- NH2/NH3-terminated AlN(0001) (3:1, one adsorbate on each top Al atom), Al atom (bonded to 3 C, and to N of the surface) of intact adsorbed AlEt3, coverage 1.00 per nm²: HSE06 ΔSCF on r2SCAN+rVV10 geometries (remark: its lab check passed, but had no case like this; the slab has an unscreened polarization field; the slab's own field lowers the top's lines by roughly 0.55 eV against the substrate's; its calibration, in a metal, may not carry over) EB(Al 2p3/2) (adsorbate-free surface E_vac = 0, calibrated to one experimental line) 76.06 eV
- bare α-Al2O3(1-102), surface Al atom (bonded to 5 O, and to S of the adsorbate; level with the adsorbate-free surface's top heavy atom) beside reacted H2S (split into SH (on Al) and H (on O)), coverage 0.82 per nm²: PBEsol ΔSCF on r2SCAN+rVV10 geometries (remark: its lab check passed, but had no case like this; its calibration, in a metal, may not carry over; other products may be lower) EB(Al 2p3/2) (adsorbate-free surface E_vac = 0, calibrated to one experimental line) 78.80 eV